Computed values

We ran MACE-MPA-0 (machine-learned potential) on ordered CdS0.8Te0.2 (R3m) and found that its G_H is 13.61 GPa, its polycrystalline Young's modulus (Hill) is 37.09 GPa, its elastic tensor component C11 is 62.70 GPa, its elastic tensor component C12 is 38.06 GPa, its elastic tensor component C13 is 31.59 GPa and its elastic tensor component C33 is 78.07 GPa.

When KB2NbO6 (R-3) is calculated with SevenNet-l3i5 (machine-learned potential), the G_H is 29.75 GPa, the polycrystalline Young's modulus (Hill) is 73.10 GPa, the elastic tensor component C11 is 164.1 GPa, the elastic tensor component C12 is 12.54 GPa, the elastic tensor component C13 is 23.61 GPa and the elastic tensor component C33 is 38.53 GPa.

We ran DFT-PBEsol on Cd5SrO6 (C2/m) and found that its G_H is 50.06 GPa, its polycrystalline Young's modulus (Hill) is 133.3 GPa, its Γ-point frequency of the computational cell's topmost phonon branch is 452.5 cm⁻¹, its Poisson's ratio ν_H in the Hill approximation is 0.331, its polycrystalline longitudinal elastic wave velocity v_l is 5.086 km/s and its transverse wave speed c_T in a polycrystalline solid is 2.555 km/s.

When ordered ZrW0.5Mo1.5N3 (P312) is calculated with PET-OMat-S (machine-learned potential), the G_H is 176.4 GPa, the polycrystalline Young's modulus (Hill) is 440.8 GPa, the elastic tensor component C11 is 449.4 GPa, the elastic tensor component C12 is 182.2 GPa, the elastic tensor component C13 is 186.8 GPa and the elastic tensor component C33 is 671.1 GPa.

We ran DFT-PBEsol on RbKTl2Au4Te4 (C2/m) and found that its G_H is 14.69 GPa, its polycrystalline Young's modulus (Hill) is 38.68 GPa, its Γ-point frequency of the computational cell's topmost phonon branch is 155.4 cm⁻¹, its ΔE_mix vs. P-3m1 KTlAu2Te2 and P-3m1 RbTlAu2Te2 is 1.221 meV atom⁻¹, its Poisson's ratio ν_H in the Hill approximation is 0.317 and its polycrystalline longitudinal elastic wave velocity v_l is 2.554 km/s.

When ordered KInSi0.5Ge1.5O6 (P1) is calculated with DFT-PBEsol, the G_H is 46.88 GPa, the polycrystalline Young's modulus (Hill) is 120.4 GPa, the Γ-point frequency of the computational cell's topmost phonon branch is 956.1 cm⁻¹, the ΔE_mix vs. C2/c KInGe2O6 and C2/c KInSi2O6 is 2.625 meV atom⁻¹, the Poisson's ratio ν_H in the Hill approximation is 0.284 and the polycrystalline longitudinal elastic wave velocity v_l is 5.748 km/s.

We ran PET-OMAD-S (machine-learned potential) on ordered Ba0.5Sr0.5Ag2GeSi (Amm2) and found that its G_H is 39.01 GPa, its polycrystalline Young's modulus (Hill) is 98.72 GPa, its Γ-point frequency of the computational cell's topmost phonon branch is 317.1 cm⁻¹, its ΔE_mix vs. I4mm SrAg2GeSi and I4mm BaAg2GeSi is 4.155 meV atom⁻¹, its Poisson's ratio ν_H in the Hill approximation is 0.265 and its polycrystalline longitudinal elastic wave velocity v_l is 4.228 km/s.

We ran DFT-PBEsol on Mg2Zn4Se4TeS (Cm) and found that its G_H is 21.35 GPa, its polycrystalline Young's modulus (Hill) is 56.80 GPa, its Poisson's ratio ν_H in the Hill approximation is 0.330, its polycrystalline longitudinal elastic wave velocity v_l is 4.307 km/s and its transverse wave speed c_T in a polycrystalline solid is 2.168 km/s.

We ran PET-MAD-S 1.6 (machine-learned potential) on ordered Rb2Se0.5S2.5 (Cm) and found that its G_H is 9.74 GPa, its polycrystalline Young's modulus (Hill) is 24.49 GPa, its Poisson's ratio ν_H in the Hill approximation is 0.257, its polycrystalline longitudinal elastic wave velocity v_l is 3.095 km/s, its transverse wave speed c_T in a polycrystalline solid is 1.770 km/s and its elastic Debye temperature θ_D is 186.3 K.

When Ag2Pb2BrCl5 (Cm) is calculated with HSEsol, the G_H is 4.06 GPa, the polycrystalline Young's modulus (Hill) is 11.34 GPa, the Γ-point frequency of the computational cell's topmost phonon branch is 223.7 cm⁻¹, the ΔE_mix vs. Pm AgPbBr3 and Pm AgPbCl3 is -0.280 meV atom⁻¹, the Poisson's ratio ν_H in the Hill approximation is 0.397 and the polycrystalline longitudinal elastic wave velocity v_l is 2.274 km/s.

When ordered Mg0.2Zn0.8Te (I-4m2) is calculated with PET-MAD-S 1.6 (machine-learned potential), the G_H is 21.28 GPa, the polycrystalline Young's modulus (Hill) is 55.00 GPa, the elastic tensor component C11 is 77.91 GPa, the elastic tensor component C12 is 18.78 GPa, the elastic tensor component C13 is 34.99 GPa and the elastic tensor component C33 is 63.94 GPa.

When Cd2AlAsN4 (Pmn21) is calculated with DFT-PBEsol, the G_H is 66.92 GPa, the polycrystalline Young's modulus (Hill) is 175.4 GPa, the Γ-point frequency of the computational cell's topmost phonon branch is 811.7 cm⁻¹, the Poisson's ratio ν_H in the Hill approximation is 0.310, the polycrystalline longitudinal elastic wave velocity v_l is 6.268 km/s and the transverse wave speed c_T in a polycrystalline solid is 3.286 km/s.

We ran PET-OMat-S (machine-learned potential) on CuRh2Zr (P4/mmm) and found that its G_H is 73.91 GPa, its polycrystalline Young's modulus (Hill) is 194.6 GPa, its elastic tensor component C11 is 240.1 GPa, its elastic tensor component C12 is 131.2 GPa, its elastic tensor component C13 is 151.9 GPa and its elastic tensor component C33 is 238.6 GPa.

We ran PET-OMAD-S (machine-learned potential) on GaMo2C (P-6m2) and found that its G_H is 117.7 GPa, its polycrystalline Young's modulus (Hill) is 298.2 GPa, its elastic tensor component C11 is 349.8 GPa, its elastic tensor component C12 is 161.2 GPa, its elastic tensor component C13 is 122.7 GPa and its elastic tensor component C33 is 402.0 GPa.

We ran PET-OMat-S (machine-learned potential) on In2Au2ZrScMg2 (P-4m2) and found that its G_H is 24.30 GPa, its polycrystalline Young's modulus (Hill) is 66.21 GPa, its elastic tensor component C11 is 126.4 GPa, its elastic tensor component C12 is 40.81 GPa, its elastic tensor component C13 is 72.68 GPa and its elastic tensor component C33 is 94.77 GPa.

When In4PtPd3 (Pm) is calculated with PET-MAD-S 1.6 (machine-learned potential), the G_H is 34.64 GPa, the polycrystalline Young's modulus (Hill) is 93.78 GPa, the Poisson's ratio ν_H in the Hill approximation is 0.354, the polycrystalline longitudinal elastic wave velocity v_l is 3.719 km/s, the transverse wave speed c_T in a polycrystalline solid is 1.769 km/s and the elastic Debye temperature θ_D is 225.0 K.

When RhIrBaO6 (P312) is calculated with DFT-HSE06, the G_H is 36.46 GPa, the polycrystalline Young's modulus (Hill) is 97.20 GPa, the elastic tensor component C11 is 218.6 GPa, the elastic tensor component C12 is 131.8 GPa, the elastic tensor component C13 is 47.75 GPa and the elastic tensor component C33 is 98.29 GPa.

When BaRaZrSnO6 (F-43m) is calculated with DFT (LDA), the G_H is 100.4 GPa, the polycrystalline Young's modulus (Hill) is 251.6 GPa, the Γ-point frequency of the computational cell's topmost phonon branch is 772.1 cm⁻¹, the ΔE_mix vs. Fm-3m Ra2ZrSnO6 and Fm-3m Ba2ZrSnO6 is 1.628 meV atom⁻¹, the Poisson's ratio ν_H in the Hill approximation is 0.254 and the polycrystalline longitudinal elastic wave velocity v_l is 6.217 km/s.

We ran PET-OMAD-S (machine-learned potential) on InAg5 (P-62m) and found that its G_H is 28.04 GPa, its polycrystalline Young's modulus (Hill) is 77.28 GPa, its elastic tensor component C11 is 143.7 GPa, its elastic tensor component C12 is 96.42 GPa, its elastic tensor component C13 is 77.12 GPa and its elastic tensor component C33 is 161.0 GPa.

We ran PET-MAD-S 1.6 (machine-learned potential) on ordered AgAl0.5Ga0.5SeTe (C2) and found that its G_H is 15.05 GPa, its polycrystalline Young's modulus (Hill) is 40.82 GPa, its Poisson's ratio ν_H in the Hill approximation is 0.356, its polycrystalline longitudinal elastic wave velocity v_l is 3.517 km/s, its transverse wave speed c_T in a polycrystalline solid is 1.661 km/s and its elastic Debye temperature θ_D is 184.1 K.

When ordered In0.25Ga0.75P0.75Sb0.25 (P3m1) is calculated with PET-MAD-S 1.6 (machine-learned potential), the G_H is 36.99 GPa, the polycrystalline Young's modulus (Hill) is 93.47 GPa, the elastic tensor component C11 is 115.5 GPa, the elastic tensor component C12 is 45.14 GPa, the elastic tensor component C13 is 30.84 GPa and the elastic tensor component C33 is 149.3 GPa.

We ran PET-OMat-S (machine-learned potential) on AlCuPt2 (I4/mmm) and found that its G_H is 72.30 GPa, its polycrystalline Young's modulus (Hill) is 192.8 GPa, its elastic tensor component C11 is 267.4 GPa, its elastic tensor component C12 is 157.3 GPa, its elastic tensor component C13 is 160.7 GPa and its elastic tensor component C33 is 243.3 GPa.

We ran DFT-PBEsol on GaB2P3 (P3m1) and found that its G_H is 85.88 GPa, its polycrystalline Young's modulus (Hill) is 209.1 GPa, its elastic tensor component C11 is 227.8 GPa, its elastic tensor component C12 is 55.55 GPa, its elastic tensor component C13 is 60.29 GPa and its elastic tensor component C33 is 314.7 GPa.

When Ga2Sc6C (Fm-3m) is calculated with DFT-PBEsol, the G_H is 58.50 GPa, the polycrystalline Young's modulus (Hill) is 141.4 GPa, the elastic tensor component C11 is 147.2 GPa, the elastic tensor component C12 is 47.68 GPa, the elastic tensor component C44 is 65.19 GPa and the Poisson's ratio ν_H in the Hill approximation is 0.208.

We ran PET-OMat-S (machine-learned potential) on ordered ScRhTe0.25S0.75 (P-43m) and found that its G_H is 34.45 GPa, its polycrystalline Young's modulus (Hill) is 94.14 GPa, its Γ-point frequency of the computational cell's topmost phonon branch is 287.2 cm⁻¹, its ΔE_mix vs. F-43m ScRhTe and F-43m ScRhS is 33.22 meV atom⁻¹, its Poisson's ratio ν_H in the Hill approximation is 0.366 and its polycrystalline longitudinal elastic wave velocity v_l is 5.162 km/s.

We ran MACE-MPA-0+D3(BJ) (machine-learned potential) on VAl3O4Cl4 (Fmm2) and found that its G_H is 21.48 GPa, its polycrystalline Young's modulus (Hill) is 52.73 GPa and its Poisson's ratio ν_H in the Hill approximation is 0.228.

When MgCa3 (P6_3/mmc) is calculated with PET-OMAD-S (machine-learned potential), the G_H is 8.02 GPa, the polycrystalline Young's modulus (Hill) is 21.23 GPa, the elastic tensor component C11 is 31.88 GPa, the elastic tensor component C12 is 17.82 GPa, the elastic tensor component C13 is 9.90 GPa and the elastic tensor component C33 is 41.68 GPa.

When TlCdRhBr6 (P312) is calculated with PET-MAD-S 1.6 (machine-learned potential), the G_H is 6.49 GPa, the polycrystalline Young's modulus (Hill) is 17.36 GPa, the elastic tensor component C11 is 36.32 GPa, the elastic tensor component C12 is 19.64 GPa, the elastic tensor component C13 is 12.59 GPa and the elastic tensor component C33 is 16.78 GPa.

When Be3Cd3Se5Te (P3m1) is calculated with PET-MAD-S 1.6 (machine-learned potential), the G_H is 22.73 GPa, the polycrystalline Young's modulus (Hill) is 59.76 GPa, the elastic tensor component C11 is 78.46 GPa, the elastic tensor component C12 is 37.14 GPa, the elastic tensor component C13 is 33.17 GPa and the elastic tensor component C33 is 127.9 GPa.

When Y6PO12 (R-3) is calculated with SevenNet-l3i5 (machine-learned potential), the G_H is 58.16 GPa, the polycrystalline Young's modulus (Hill) is 152.9 GPa, the elastic tensor component C11 is 209.7 GPa, the elastic tensor component C12 is 107.9 GPa, the elastic tensor component C13 is 92.60 GPa and the elastic tensor component C33 is 234.5 GPa.

We ran MACE-MPA-0 (machine-learned potential) on ScAu5Si (P4/mmm) and found that its G_H is 22.66 GPa, its polycrystalline Young's modulus (Hill) is 63.60 GPa, its elastic tensor component C11 is 138.0 GPa, its elastic tensor component C12 is 94.73 GPa, its elastic tensor component C13 is 92.22 GPa and its elastic tensor component C33 is 158.2 GPa.

We ran DFT-PBEsol on Sr6Pb2SO (Fm-3m) and found that its G_H is 27.91 GPa, its polycrystalline Young's modulus (Hill) is 67.44 GPa, its Γ-point frequency of the computational cell's topmost phonon branch is 296.5 cm⁻¹, its Poisson's ratio ν_H in the Hill approximation is 0.208, its polycrystalline longitudinal elastic wave velocity v_l is 3.759 km/s and its transverse wave speed c_T in a polycrystalline solid is 2.282 km/s.